First-principles data

At the PBEsol on HSE06 geometries level, a complex of a sulfur atom occupying an oxygen lattice site and an indium atom occupying a hafnium lattice site (S(O)–In(Hf)) in m-hafnium oxide (charge 0, spin 1/2, on the O site with 3 Hf at a mean 2.08 Å, about C1 symmetry, nucleus: Hf with 7 O at 2.07 to 2.24 Å and 1 S at 2.82 Å, 2.82 Å from the atom with the most spin) (remark: this charge is never the stable one) shows a net unpaired spin inside the atomic Voronoi polyhedron of -0.007 electrons.
At the PBEsol on HSE06 geometries level, a complex of a sulfur atom occupying an arsenic lattice site and antisite gallium on the arsenic sublattice (S(As)–Ga(As)) in gallium arsenide (charge +1, spin 1, about Cs symmetry, nucleus: S with 4 Ga at 2.44 to 2.50 Å, part of the defect, 4.03 Å from the atom with the most spin) (remark: the ground state is unsure) shows a ³³S nuclear quadrupole coupling constant of 3.34 MHz and a net unpaired spin inside the atomic Voronoi polyhedron of 0.006 electrons.
At the HISS + one-dimensional multiphonon theory with HSE06 coupling level, a carbon atom occupying an aluminum lattice site (C(Al)) in aluminum nitride (spin state with total moment 1 μB for defect charge 0 and 0 μB for defect charge -1) (remark: from an extrapolated curve; other routes probably dominate; such values missed their lab check badly, and real capture can be far faster) shows a direct nonradiative multiphonon hole capture cross section at T = 300 K, initial charge state -1 of 5.4e-22 cm².
According to DFT-r2SCAN, an added fluorine atom in amorphous TaC (in one cell, at the highest saddle of the easiest endless path, with nearby atoms Ta 2.13, Ta 2.16, C 2.27, Ta 2.27, C 2.32, Ta 2.34, Ta 2.67 Å away, without zero-point energy) (remark: not checked against measurements; a site's energy may be too low, if the glass itself settled; a most stable site has a host atom moved to another place, and a lower one may have been missed; for H in metallic glasses such barriers are mostly above the measured ones; a learned potential made the glass) has a diffusivity activation energy (E_a) of 2.88 eV.
According to PBEsol on HSE06 geometries, Ga on Al's site next to Ga on Al's site in α-Al2O3 (R-3c) (charge -1, spin 1/2, about C1 symmetry, nucleus: O with 3 Al at 1.81 to 1.92 Å and 1 Ga at 1.98 Å, 1.98 Å from the atom with the most spin) (remark: this charge is never the stable one) has an isotropic hyperfine parameter a for ¹⁷O of -144 MHz, an electron–nuclear dipolar coupling constant T for ¹⁷O (A∥ = A_iso + 2T) of -13.4 MHz, an electric quadrupole interaction constant eQV_zz/h of O-17 of 1.85 MHz and a net unpaired spin inside the atomic Voronoi polyhedron of 0.094 electrons.
At the HSE06 on r2SCAN geometries level, an O atom (bonded to 2 In and 2 Zn; 3.18 Å from the defect) at an O vacancy holding two H (charge +2; as one H on metal and a hydroxyl; the missing O was bonded to 3 In and 1 Zn; nearest metals Zn at 1.8 Å, In at 2.2 Å, In at 2.3 Å, In at 2.8 Å and In at 3.0 Å) in indium zinc oxide (amorphous, 1 In per 1 Zn) (remark: such values missed their lab check; a learned potential made the glass) shows a C_Q(¹⁷O) of 4.84 MHz.
At the r2SCAN ΔSCF on r2SCAN+rVV10 geometries level, a C atom (bonded to H, C and Co, and to 2 Rh of the surface) of intact adsorbed dicobalt hexacarbonyl tert-butylacetylene on bare Rh(111) surface (areal coverage of 1.01 per square nanometer) (remark: its lab check passed, but had no case like this; partly dissociated, with a bond stretched by over 18%; at best metastable, as a reacted form is lower) shows an E_B(C 1s) (E_F = 0, calibrated to one experimental line) of 283.98 eV.
According to r2SCAN with half a core hole, the O atom (of those within 4 Å) whose 1s level changes most at an O vacancy (charge +2) in amorphous In-Ga-Zn oxide (In:Ga:Zn = 1:3:2) (remark: such values missed their lab check; a learned potential made the glass; some sites include a lasting rearrangement of the glass) has an O K-edge XANES centroid energy (max. of 33 sites, range 528–548 eV, broadening 1 eV, calibrated to the expt. ZnO peak) of 539.51 eV, a 1-sigma spread of the intensity-weighted mean energy of the O K-edge absorption over 33 sites of 0.28 eV, a centroid of the O K-edge X-ray absorption spectrum from 528 to 548 eV, broadened by 1 eV, aligned to the experimental peak of ZnO and averaged over the 5 O sites coordinated by 1 In and 2 Ga of 538.83 eV and a spectral center of mass of the oxygen K-edge XAS within 528–548 eV, after 1 eV broadening and alignment to the measured ZnO peak, mean over the 6 oxygen sites whose bonded neighbors are 1 indium, 2 gallium and 1 zinc of 538.84 eV.
According to rev-vdW-DF2, the reaction Hf(CH3O)* + H* → Hf* + CH3OH* on Hf/N-terminated HfN(100) (remark: the saddle is only one stage's, and another may be higher; DFT didn't follow the whole path) has a Hf-O bond length in the transition state (breaking bond) of 2.30 angstrom, a d(O–H) at the transition state for the incipient bond of 1.21 angstrom, a magnitude of the TS imaginary frequency with the slab atoms held fixed of 1315 cm^-1, a transition-state net Bader charge of the adsorbate of 0.01 e and a ZPVE correction to the forward barrier height of -0.04 eV.
According to r2SCAN ΔSCF on r2SCAN+rVV10 geometries, a C atom (in C6H5CoO; bonded to O and Co, and to 3 Ti of the surface) of the adsorbed product of the step CoCp(CO)2 → Co(C5H5)(CO)* + CO* on bare Ti(0001) surface (areal coverage of 0.84 per square nanometer) (remark: not checked against measurements; the product may have lower forms) has a C 1s binding energy shift vs. C bound to O and Co in gaseous CpCo(CO)2 (adsorbate-free surface's work function added) of -4.33 eV, an initial-state part of the C 1s shift (relative to C bonded to O and Co in gaseous CoCp(CO)2, after adding the adsorbate-free surface's work function) of -0.67 eV and a final-state (screening) part of the C 1s shift (relative to C bonded to O and Co in gaseous CoCp(CO)2, after adding the adsorbate-free surface's work function) of -3.66 eV.
According to RPBE ΔSCF on r2SCAN+rVV10 geometries, a Si atom (bonded to 3 O and C) of intact adsorbed Si(nPr)(OMe)3 on bare Ru(0001) (coverage 0.63 per nm²) (remark: not checked against measurements) has a core-level Si 2p3/2 binding-energy shift (relative to Si bonded to 3 O and C in gaseous Si(nPr)(OMe)3, after adding the adsorbate-free surface's work function) of 0.31 eV.
According to HSE06 on r2SCAN geometries, an O atom (bonded to 2 Ga and 1 Zn; 2.57 Å from the defect) at an O vacancy holding one H (charge +1; as H on metal; the missing O was bonded to 1 In and 2 Ga; nearest metals Ga at 1.6 Å, In at 2.5 Å, Ga at 2.8 Å, Ga at 2.8 Å and In at 3.2 Å) in amorphous InGaZnO_x (In/Ga/Zn molar ratio 2/3/1) (remark: such values missed their lab check; a learned potential made the glass; includes a lasting rearrangement of the glass) has a C_Q(¹⁷O) of 6.19 MHz.
At the HSE06 on r2SCAN geometries level, a Ga atom (bonded to 6 O at 1.87 to 2.22 Å) in Ga2O3 with an amorphous structure (no defects, quench #8) (remark: such values missed their lab check; a learned potential made the glass) shows a NQCC C_Q for Ga-71 of 9.3 MHz.
At the rev-vdW-DF2 level, a parallel-stacked WSi2N4 bilayer on the sliding path from AbBcBbA BcCaCcB to AbBcBbA CaAbAaC stacking (biaxial strain ε = +2%, site order: bottom to top, uppercase = anion) (remark: not checked against measurements; this method probably binds layers somewhat too strongly) shows an interlayer BE of 23.42 meV/Å², a sliding energy barrier of 13.69 meV per unit cell and an interlayer sliding barrier per unit area of 1.796 meV/Å².
According to r2SCAN+rVV10, an α-In2Se3-type monolayer of Al2Se2Te (Se-Al-Te-Al-Se from the bottom) (relaxed from a polar start, fourfold metal below and sixfold above) (remark: another form is lower than the polar one) has a unit cell length a of 3.839 angstrom.
At the LAK on r2SCAN geometries level, crystalline Si3Ge (P-4m2) with 3.8×10²⁰ cm⁻³ of Pb impurities at 3.12% Ge-site occupancy (non-SOC calculation, ordered alloy host at its undoped r2SCAN lattice constants, periodic neutral impurity array) (remark: not checked against measurements) shows a M_rms·V_cell for dopant scattering of electrons (q = 0.57 Å⁻¹, states 0.21 eV from E_c) of 20 eV Å³.
At the LC-ωPBE-D3(BJ)/SMD//B3LYP-D4 level, Si–O bond cleavage at SiF2-O in the SiF2O(SiH2O) ring (a cluster model of strained SiO2) by H3PO4 in aqueous solution (3 additional explicit water molecules, 1 M etchant, associative mechanism) (remark: this method missed its lab check; in ωB97M-V/SMD it lies below a neighboring minimum, so is no barrier from that side) shows a Gibbs free energy change at 25 °C from the separated reactants to transition state 4 (H-transfer step) of -27.7 kJ/mol.
According to ωB97M(2) with measured sublimation enthalpies, the reaction Cu(hfac)2(g) + SiH4(g) → Cu(s) + SiH3OC(CF3)(CHC(CF3)(O))(g) + Hhfac(g) (Hhfac: hexafluoroacetylacetone (enol), hfac: hexafluoroacetylacetonate) (remark: the same calculation in ωB97M-V missed its lab check) has a ΔH_rxn(298 K) of -1.13 eV.
According to rev-vdW-DF2//r2SCAN+rVV10, the etch step (*Ge)2(*GeH)Ge(OH) + H2O(g) → (*Ge)2Ge(OH)2 + *GeH2 (H2O breaking the Ge-Ge dimer bond) on Ge(100)(2×1) with two H atoms per dimer (one on each Ge) (1.28 nm² slab model) (remark: not checked against measurements) has an initial-state adsorption energy E_ad (negative for binding) of -0.47 eV and an energy of reaction (infinitely separated reactants to product) of -0.16 eV.
According to optB88-vdW//rev-vdW-DF2, CH3 adsorbed on the Sc-precovered (10.3 nm⁻²), Al/Sc-terminated (111) surface of Al3Sc (lateral cell area: 1.16 nm²) (remark: the same calculation in rev-vdW-DF2 missed its lab check on clean surfaces) has an adsorption energy, with more negative values meaning stronger binding of -2.84 eV and a shift in adsorption energy vs. the clean surface (positive if weaker) of -0.70 eV.
At the DFT-HSE06 level, vanadium (V, which isn't a vacancy) on Al's site in CuAu-ordered GaAlAs2 (P-4m2) (an ordered alloy) (remark: this method missed its lab check on levels) shows a zero-phonon line (ZPL) for hole capture at q = -1 of 1.44 eV, a lattice relaxation energy for hole capture by the -1 charge state of 0.19 eV, an avg. phonon energy (h⁺ capture at q = -1) of 25 meV, a Huang–Rhys factor S (lower bound, hole capture, q = -1) of 7.8, a classical hole capture barrier from the configuration coordinate diagram (initial charge -1) of 2.00 eV and a luminescence peak if a centre of charge -1 captures a hole radiatively of 1.25 eV.
At the HSE06 ΔSCF on r2SCAN geometries level, an O atom (neighbours Ga at 1.87 Å (which has 4 O), Ga at 1.91 Å (5 O), Zn at 2.02 Å (4 O)) in amorphous In-Ga-Zn oxide (In:Ga:Zn = 1:1:4) (defect-free, quenched sample 6) (remark: not checked against measurements; a learned potential made the glass) shows an O 1s core-level shift (CLS) from the mean O binding energy in the pristine film of 0.40 eV.
At the HSE06+rVV10 on r2SCAN+rVV10 geometries level, one Cs atom on free-standing monolayer 1H-WS2 with a vacancy of one W and all its six S neighbours (remark: the same calculation in r2SCAN+rVV10 missed its lab check; the empty opening is metastable) shows an E_bind at the most favourable binding site, free-atom reference, positive when bound of 3.67 eV, a saddle-point energy for permeation relative to the free atom of -1.97 eV, an energy of the lowest-energy site referenced to the adatom on the pristine sheet of -2.03 eV and a transition-state energy of through-layer migration, adatom on the pristine layer as reference of -0.33 eV.
According to r2SCAN+rVV10, the etch step (*NH)SiF(CH3)2 + HCl(g) → *NH2 + SiClF(CH3)2(g) (HCl breaking the last Si-N back bond) on (101) surface of α-cristobalite SiO2 with a single-silanol density of 4.9 nm⁻² (1.63 nm² slab model) (remark: not checked against measurements; a proton is already shared or passed in the adsorbed state) has an initial-state adsorption energy E_ad (negative for binding) of -0.64 eV.
At the LAK on r2SCAN geometries level, an O atom (bonded to 1 In and 3 Zn; 3.94 Å from the defect) at an O vacancy holding one H (charge +1; as H on metal; the missing O was bonded to 1 In and 3 Zn; nearest metals Zn at 2.1 Å, Zn at 2.2 Å, Zn at 2.4 Å, In at 2.4 Å and Zn at 3.1 Å) in indium zinc oxide (amorphous, 1 In per 5 Zn) (remark: such values missed their lab check; a learned potential made the glass; the sign means little, as η is near 1) shows a C_Q(¹⁷O) of 2.63 MHz.
At the ωB97X-D3(BJ) level, the product complex of the gas-phase reaction MoH2Cp2 + Si(OH)3(Si(OH)3) → MoH(Si(OH)3)Cp2 + SiH(OH)3 (singlet; second reactant: a molecular model of an oxygen vacancy, which is an Si-Si bond; surface modeled: silica) shows a S − S(separated reactants) at 298 K and 1 bar of -191.6 J/(mol K) and a Hirshfeld charge of the first reactant fragment of 0.18 e.
At the PBEsol (partly with r2SCAN force constants) + T-matrix level, an yttrium atom occupying a gallium lattice site (Y(Ga)) in indium gallium zinc oxide (R3m) (ordered model, charge q = 0) (remark: not checked against measurements; the real, disordered material conducts heat much less well) shows a lowest resonant phonon-scattering frequency, sharp or broad, from the scattering phase shifts of 2.4 THz.
At the DFT-r2SCAN level, a complex of a titanium atom occupying a zirconium lattice site and a carbon atom occupying an oxygen lattice site (Ti(Zr)–C(O)) in baddeleyite (zirconia) (most favourable atomic arrangement for each defect charge) (remark: not checked against measurements) shows a P_min (q = +4, E_F at VBM), lowest principal value of the elastic dipole tensor P_ij (P > 0 for expansion) of -0.6 eV, an intermediate principal value of the elastic dipole tensor (positive = expansive) for charge state +4, Fermi level at the VBM of 14.9 eV and a largest principal elastic dipole component, q = +4, Fermi level referenced to and set at the VBM (positive sign for lattice dilation) of 18.7 eV.
At the optB88-vdW//rev-vdW-DF2 level, the reaction SiH3N(CH3)2* → SiH2N(CH3)2* + H* on Si-terminated IrSi(011) (axes b < a < c) precovered with 3.8 N(CH3)2 per nm² (lateral cell area: 1.57 nm²) (remark: the same calculation in rev-vdW-DF2 missed its lab check on clean surfaces' barriers; the layer rearranges into a higher form than its reference, and a lower one may exist; it may split as it lands) shows an energy barrier for the surface reaction from the adsorbed initial state of 0.30 eV.
At the RPBE ΔSCF on r2SCAN+rVV10 geometries level, a Cl atom (bonded to W) of intact adsorbed WCl5 on adsorbate-free cubic-phase TaN(100) with structural distortion (areal coverage of 0.65 per square nanometer) (remark: not checked against measurements; the thin slab distorts; the surface is metastable, as it has a lower form; the slab is probably too thin, so it may be 0.4 eV off) shows a ΔBE(Cl 2p3/2) vs. Cl bonded to H in HCl(g) (adsorbate-free surface work function Φ added) of -6.46 eV.
According to HSE06 on r2SCAN geometries, an O atom (bonded to 2 In and 1 Zn at 1.98 to 2.16 Å) in indium zinc oxide (amorphous, 2 In per 1 Zn) (no defects, quench #4) (remark: such values missed their lab check; a learned potential made the glass) has a C_Q(¹⁷O) of 5.71 MHz.
According to ωB97X-D3(BJ), the gas-phase ligand exchange Ru(C2H5)Cp(CO)2 + GeH4 → RuHCp(CO)2 + GeH3CH2CH3 has a Ru–C bond distance (reacting bond, first reactant) of 2.13 angstrom, a MBO(Ru–C) for the reacting bond in the first reactant of 0.91, a q(Ru) (Hirshfeld, reactant 1) of 0.33 e, a bond distance d(Ge–H) (reactant 2, reacting bond) of 1.53 angstrom, a MBO of the reacting Ge–H bond in reactant 2 of 0.96 and a germanium partial charge in reactant 2 (Hirshfeld scheme) of 0.24 e.